Mg$_{3}$Pt$_{2}$In$_{2}$ [R-3m] by optB88-vdW => average DOS within approximately ±0.2 eV of the Fermi level 0.293 states/eV per atom
Cu$_{5}$NiSn$_{2}$ [R3m] by PBEsol => average DOS within approximately ±0.2 eV of the Fermi level 0.308 states/eV per atom